We ran DFT-r2SCAN on cubic perovskite AgMgF3 in Pm-3m and found that its theoretical Eg^dir is 3.31 eV. When CsSn in P4_2/nmc, #137 is calculated with DFT-HSE06, the theoretical Eg^dir is 1.40 eV. We ran DFT-HSE06 on Li2RhF7 in P4_2/m, #84 and found that its theoretical Eg^dir is 2.08 eV. We ran DFT-HSE06 on Ag2BaSnSe4 in I222, #23 and found that its theoretical Eg^dir is 1.13 eV. When Lu2Hf4O11 in Cm, #8 is calculated with DFT-r2SCAN, the theoretical Eg^dir is 4.73 eV. We ran DFT-HSE06 on Sr2BeP2 in P2_1/c, #14 and found that its theoretical Eg^dir is 1.70 eV. We ran DFT-HSE06 on LiAlO2 in Fd-3m, #227 and found that its theoretical Eg^dir is 8.37 eV, its volumetric mass density is 3.48 g/cm³ and its energy above the lowest-energy combination of other phases is 9 meV/atom. Experiment gives LiAlO2 (γ, P41212) a density of 2.55 g/cm³. We ran DFT-HSE06 on Li2S in Pnma, #62 and found that its theoretical Eg^dir is 5.17 eV, its volumetric mass density is 1.79 g/cm³ and its energy above the lowest-energy combination of other phases is 59 meV/atom. Experimentally, Li2S (Fm-3m) has a density of 1.66 g/cm³ (given as specific gravity).